Simulation summary

Formula & System & Functional & Remark & avg. bond length (stretching bonds) [angstrom] \\
\hline
amorphous InGaZnO$_4$ with a surface OH density of 6.9 nm⁻² & band of the O-H stretch of OH bonded to Ga (one mode per cell) at the reacting site before the step O-H* + O-AlMe2* → (O)2AlMe* + CH4 (earlier: AlMe3 monomer binds at O-H and loses Me as CH4), lateral cell size 1.2 nm² & GGA-PBEsol & one small patch, and a learned potential made the glass & 0.973 \\
α-cristobalite SiO2(101) with 4.9 single silanols per nm² & band of the Si-O stretch of OH bonded to Si (mixed with the bend of OH bonded to Si; motion of the slab's own bonds; the lower in wavenumber of 2 such; 2 modes per cell) at the reacting site before the step O-SiMe3* + ZrCp(NMe2)3 → O-Zr(C5H5)(NMe2)2* + SiMe3(NMe2) (earlier: SiMe3(NMe2) binds at O-H and loses NMe2 as HNMe2), 1.6 nm² cell & GGA-PBEsol & - & 1.643 \\
bare Mo(110) & band of the C-H stretch of CH bonded to two C and two Mo (4 modes per cell) at the reacting site before the step C5H5* → C5H4* + H* (earlier: Cp is adsorbed alone), 1.1 nm² cell & rev-vdW-DF2 & - & 1.096 \\
Si(100)-(2×1), with one OH and one H on each dimer, and every OH on the same side of the row & band of the C-C stretch of CH3 bonded to C (mixed with the N-C stretch of CH2 bonded to C and N; the lower in wavenumber of 2 such; one mode per cell) at the reacting site after the step O-H* + Hf(NEtMe)4 → O-Hf(NEtMe)3* + HNEtMe, 1.2 nm² cell & rev-vdW-DF2 & the product may have lower forms & 1.530 \\
β-Si$_3$N$_4$(0001) with 6.0 NH$_2$/nm² and 6.0 NH/nm² & band of the antisymmetric B-H stretch of BH2 bonded to B and N (2 modes per cell) at the reacting site after the step N-H* + B2H6 → N-B2H5* + H2, lateral cell size 1.5 nm² & rev-vdW-DF2 & the product may have lower forms & 1.207 \\
Ru(0001), with a quarter layer of O in hcp hollows (2×2) & band of the C-C stretch of CH bonded to two C and Ru (mixed with the bend of CH bonded to two C and Ru; skeletal bend at Ru bonded to two C and 9 Ru; the 4th highest in wavenumber of 4 such; one mode per cell) at the reacting site after the step RuCp2 → Ru(C5H5)* + C5H5*, 1.0 nm² cell & rev-vdW-DF2 & another conformer than in r2SCAN+rVV10; the product may have lower forms & 1.463 \\
hydroxylated m-HfO$_2$(001) (7.6 μ-OH per nm²) & band of the O-H stretch of hydrogen-bonded OH bonded to two Hf (the 2nd highest in wavenumber of 3 such; one mode per cell) at the reacting site before the step O-H* + (O)2HfCl2* → (O)3HfCl* + HCl (earlier: HfCl4 binds at O-H and loses Cl as HCl, then the grafted group loses Cl as HCl to another O-H; one surface proton had also moved), lateral cell size 1.1 nm² & rev-vdW-DF2 & - & 1.001 \\